DFT results

With rVV10, we obtain for Te replacing Se (Te_Se) in Pd2SeS3 (space group P21, No. 4) (1/4 substitution) a substitution energy of 0.2 eV.
Calculations on Se substituting for Cl in SrH12O6Cl2 (space group P321) (1 in 4) with r²SCAN yield a substitution energy of 3.1 eV.
With GGA-PBEsol, we obtain for Mn replacing Ge (Mn_Ge) in orthorhombic MgGeN2 (1/8 substitution) a substitution energy of 1.5 eV.
With SCAN+rVV10, we obtain for O replacing N (O_N) (site 2 of 2) in Hf4InN3 (space group P63/mmc, No. 194) (1/18 substitution) (remark: doubtful: it includes the strain energy of another functional's geometry) a substitution energy of -0.6 eV.
Calculations on As replacing P (As_P) (site 7 of 7) in In5Al3P7Sb (space group Pm, No. 6) (1/14 substitution) with r²SCAN yield a substitution energy of 0.0 eV.
Calculations on Sn replacing Al (Sn_Al) (next to 4 Al and 8 Pt) in Pt4CuAl3 (space group C2/m, No. 12) (1/12 substitution) with GGA-PBEsol yield a substitution energy of 2.4 eV.
With PET-MAD-S 1.6+D3(BJ) (machine-learned potential), we obtain for Zn substituting for Ga (site 3 of 3) in Ga3Al3P4As2 (space group Cm) (1 in 9) a substitution energy of 0.7 eV.
With PET-OMat-S (machine-learned potential), we obtain for Mo replacing Ti (Mo_Ti) in ZrTiAs2 (space group P63mc, No. 186) (1/8 substitution) a substitution energy of 2.1 eV.
With r2SCAN+rVV10, we obtain for In replacing Zn (In_Zn) (next to 3 Se and 1 Te) in Zn3Se2Te (space group C222, No. 21) (1/12 substitution) (remark: doubtful: it includes the strain energy of another functional's geometry) a substitution energy of 1.4 eV.
Calculations on Pb replacing Pt (Pb_Pt) in Pt2Al3 (space group P-3m1, No. 164) (1/18 substitution) with r²SCAN (remark: doubtful) yield a substitution energy of 4.7 eV.
Calculations on Cd replacing In (Cd_In) in InGaZnO4 (space group R3m, No. 160) (1/4 substitution) with AM05 (remark: doubtful: it includes the strain energy of another functional's geometry) yield a substitution energy of 2.8 eV.
With r2SCAN+D3(BJ)-ATM, we obtain for a copper-for-boron substitution in AgBC<sub>4</sub>N<sub>4</sub> (space group P-43m) (on 1 of 4 sublattice sites) (remark: doubtful: it includes the strain energy of another functional's geometry) a substitution energy of 3.8 eV.